Computed values

According to hybrid DFT (HSE06), a substitutional boron atom next to a substitutional tellurium atom in Si (elemental silicon) (charge 0, spin 1/2, about Cs symmetry, nucleus: Si with 4 Si at 2.36 Å, 5.8 Å from the atom with the most spin, mean of 2 alike) (remark: the cell is far too small for this state; sensitive to the k-mesh; the isotropic part lacks core polarization) has a Fermi-contact hyperfine coupling a for silicon-29 of -21.0 MHz and an anisotropic ²⁹Si hyperfine constant b (A∥ = a + 2b) of -0.27 MHz.

According to PBEsol on HSE06 geometries, a phosphorus-on-silicon substitution next to a silicon vacancy defect in zinc-blende carborundum (3C polytype, charge -1, spin 1, about Cs symmetry, nucleus: Si with 4 C at 1.82 to 1.92 Å, 1.82 Å from the atom with the most spin, mean of 2 alike) (remark: the isotropic part lacks core polarization) has a Fermi-contact hyperfine coupling a for silicon-29 of 9.04 MHz and an anisotropic ²⁹Si hyperfine constant b (A∥ = a + 2b) of -0.41 MHz.

At the PBEsol on HSE06 geometries level, a hafnium-on-silicon substitution next to a magnesium-on-silicon substitution in beta-trisilicon tetranitride (P6_3/m) (charge -1, spin 1/2, about Cs symmetry, nucleus: Si with 4 N at 1.64 to 1.77 Å, 3.43 Å from the atom with the most spin, mean of 2 alike) (remark: the isotropic part lacks core polarization) shows a Fermi-contact hyperfine coupling a for silicon-29 of 4.13 MHz and an anisotropic ²⁹Si hyperfine constant b (A∥ = a + 2b) of -0.44 MHz.

At the DD-PBE0 on HSE06 geometries level, a nickel-on-silicon substitution in zinc-blende SiGe (an ordered alloy, charge +1, spin 1/2, about C3v symmetry, nucleus: Si with 4 Ge at 2.39 to 2.41 Å, 3.94 Å from the atom with the most spin, mean of 3 alike) (remark: sensitive to the k-mesh; the isotropic part lacks core polarization) shows a Fermi-contact hyperfine coupling a for silicon-29 of -17.8 MHz and an anisotropic ²⁹Si hyperfine constant b (A∥ = a + 2b) of -4.61 MHz.